Computed values

amorphous HfO2 with 6.7 OH per nm², reaction O-[C6H11]* + Hf(NMe2)4 → O-Hf(NMe2)3* + [C6H11]NMe2 (Hf(NMe2)4 = tetrakis(dimethylamido)hafnium) at a full inhibitor layer of 3-hexyne (bound by hexyne + H* → C6H11*; 2.5 per nm²), less one molecule per cell,, 1.19 nm² cell by r²SCAN+rVV10 (remark: not checked against measurements; one patch of a glass that a learned potential made) → energy of the adsorbed products relative to the separated reactants -1.57 eV
initially bare rutile SnO2(110), after replacing 3.1 O per nm² by 2 Cl each, reaction O(surface) + 2 HCl(g) → 2 Cl(surface) + H2O(g), 1.29 nm² cell by HSE06//r²SCAN+rVV10 (remark: not checked against measurements; sensitive to the slab's thickness) → mean energy change of the reaction on going from zero to this coverage -1.75 eV, coverage-averaged reaction energy, 2.3 nm⁻² → this coverage -1.11 eV
reaction Ru(tmm)(CO)* → Ru(tmm)* + CO* on Ru(10-15), tmm: trimethylenemethane by rev-vdW-DF2 (remark: this method missed its lab check) → energy barrier for the surface reaction from the adsorbed initial state 0.26 eV
amorphous 2:3:1 indium-gallium-zinc oxide, Ga atom (neighbours O at 1.84, 1.84 and 1.94 Å; nearest metal Ga at 3.14 Å; 1.8 Å from the defect) with the most spin in its sphere at an O vacancy (charge +1; the missing O was bonded to 2 In and 1 Ga; nearest metals Ga at 1.8 Å, In at 2.5 Å, In at 2.5 Å, Zn at 2.9 Å and Ga at 3.0 Å) by HSE06 on r²SCAN geometries (remark: not checked against measurements; a learned potential made the glass; it may ionize in a larger cell; this method's Ga and In couplings were 30 to 70% too small in two measured radicals; the isotropic part lacks core polarization; this form is never the stable one in HSE06) → ⁶⁹Ga isotropic hyperfine coupling constant 2669 MHz, ⁶⁹Ga principal hyperfine coupling (smallest in magnitude) 2604 MHz, ⁶⁹Ga hyperfine coupling Ayy (intermediate-magnitude principal value) 2607 MHz, ⁶⁹Ga hyperfine principal value (largest in magnitude) 2796 MHz
Ge-doped m-Hf₀.₅Zr₀.₅O₂ (space group P21/c), 6.25 cat.% Ge, with uncompensated O vacancies at 1.56% of O sites, σ = 0, single SQS configuration, Hf₁₅Zr₁₅Ge₂O₆₃ by HSE06 (remark: not checked against measurements) → calculated E_gap (counting any defect levels) 3.73 eV
polar orthorhombic (Pca21) Hf0.5Zr0.5O2 with Ti on 12.5% of the cation sites, (111) film at 0% biaxial strain, one quasi-random Hf14Zr14Ti4O64 cell by LDA (remark: not checked against measurements) → average clamped static dielectric constant 26.3, κ along the surface normal of the film (static, fixed strain) 26.1, average high-frequency dielectric constant ε∞ 5.63, clamped static relative permittivity along a (long axis) 23.1, ε22^S (static) 29.1, ε33^S (static, polar axis c) 26.8
product complex of the gas-phase ligand exchange Rh(Me-amd)(CO)2 + AlH3 → RhH(CO)2 + AlH2(Me-amd), singlet; Me-amd: N,N'-dimethylacetamidinate by ωB97X-D3(BJ) → S − ΣS(free reactants) at 298 K, 1 bar -138.4 J/(mol K), d(Rh–Al) of the additional bond between the reactants 2.50 Å, Mayer bond order of the extra rhodium–aluminum bond connecting the two reactant fragments 0.49, d(Rh–H) of the additional bond between the reactants 1.66 Å, Mayer bond order of the extra rhodium–hydrogen bond connecting the two reactant fragments 0.55, overall charge on the first reactant's atoms by Hirshfeld (stockholder) partitioning 0.04 e
reaction Ti(CH3)2Cp2(g) + Si2Cl6(g) + 7 H2(g) → TiSi2(s) + 6 C2H4(g) + 6 HCl(g) by r²SCAN+rVV10//rev-vdW-DF2 (remark: this method missed its lab check, putting depositions too far uphill) → electronic contribution to the reaction energy 5.84 eV, ΔrG at 200 °C, pi = 1 bar for every gas 3.36 eV, ΔrG at 300 °C, pi = 1 bar for every gas 2.76 eV, ΔrG at 400 °C, pi = 1 bar for every gas 2.18 eV
gaseous BH2(OEt)⁺, doublet, cation of: ethoxyborane by ωB97X-D3(BJ) → zero-point vibrational energy 2.342 eV
the gas-phase reaction SnF2(OH)2 → SnF2(OH) + OH by a collision-limit estimate on ωB97M(2)//PBE0-D3(BJ) (remark: not checked against measurements) → upper limit of log10 k∞ (k∞ in s⁻¹) at 200 °C -22.5, upper limit of log10 k∞ (k∞ in s⁻¹) at 300 °C -15.4, upper limit of log10 k∞ (k∞ in s⁻¹) at 400 °C -10.5
otherwise clean 2×1-reconstructed Si₀.₂₅Ge₀.₇₅(001), reaction H* + H* → H2(g) (recombinative desorption) at the two atoms of one dimer (Si-H and Si-H), 2.51 nm² supercell by rev-vdW-DF2//r²SCAN+rVV10 (remark: not checked against measurements; one random arrangement of the alloy) → reaction energy to the separated products 1.69 eV, surface reaction energy excluding product desorption 1.63 eV, desorption energy E_des (gaseous product) 0.06 eV
a free-standing (11-20) film of 5 cation layers cut from wurtzite (P63mc) ZnO, bare by r²SCAN+rVV10 (remark: not checked against measurements) → average net cation charge from Bader analysis in cation layer 1 from the surface, mean of both surfaces 1.22 e, average net cation charge from Bader analysis in cation layer 2 from the surface, mean of both surfaces 1.26 e, average net cation charge from Bader analysis in cation layer 3 from the surface, mean of both surfaces 1.26 e
Al₃Sc (space group Pm3̄m, cubic), freestanding 1.55-nm-diameter nanowire oriented along the [110] direction, modeled as a periodic Al₄₈Sc₁₆ cell of 64 atoms by RPBE on rescaled r²SCAN geometries (remark: not checked against measurements) → energy per atom relative to the bulk crystal at 0 K 0.358 eV/atom, excess energy per unit nominal surface area at 0 K 1.27 J m⁻²
ScSi (space group Cmcm, orthorhombic), off-center substitutional N at the Si site by r²SCAN (remark: not checked against measurements) → ΔEf relative to the most stable N site (Sc-rich limit set by E_f = 0 for a native defect) 0.00 eV, ΔEf relative to the most stable N site (Si-rich limit set by E_f = 0 for a native defect) 2.57 eV, defect formation energy relative to the lowest-energy N site, with chemical potentials halfway between their extremes 0.77 eV
dissociation of adsorbed Al(C₂H₅)Cl₂ into adsorbed Al(C₂H₅)Cl and Cl on the Al/Co-terminated CoAl(110) surface by optB88-vdW//rev-vdW-DF2 (remark: this method puts whole depositions too far uphill) → energy of reaction with all species adsorbed separately -0.31 eV
CH₂CH₂I adsorbed on Mo(110) with a precoverage of 2.7 CH₂CHCH₂ nm⁻², supercell area of 1.12 nm² by RPBE//rev-vdW-DF2 (remark: the same calculation in rev-vdW-DF2 missed its lab check on clean surfaces) → formation energy w.r.t. CH₄(g) + HI(g) + H₂(g) 2.09 eV